DFT results

Crystal & System & Functional & Remark & Result \\
\hline
EtCp(ads) + O(ads) → cyclo[C(CH$_2$CH$_2$)CHCHCHCH](ads) + OH(ads) on Ir(100) & - & optB88-vdW//rev-vdW-DF2 & not checked against measurements & energy of reaction with all species adsorbed separately -0.43 eV \\
(101)-oriented alpha-cristobalite SiO$_2$ with a silanol number of 4.9 OH/nm2 (all single silanols) & reaction O-BF2* + H2O → O-BF(OH)* + HF (co-reactant's ligand exchange; following O-H* + BF3 → O-BF2* + HF; the grafted B is bonded to one O of the surface), periodic cell with a 1.63 nm² cross section & rev-vdW-DF2//r²SCAN+rVV10 & not checked against measurements & adsorption energy E$_{ads}$ of the reactant (negative = exothermic) -0.85 eV; energy of the separated products relative to the separated reactants 0.06 eV; E(separated products) − E(separated reactants) at the best site found -0.05 eV; energy change on going from infinitely separated reactants to surface-bound products, before any desorb -0.42 eV; energy cost of releasing the product molecule from the surface into the gas phase 0.48 eV \\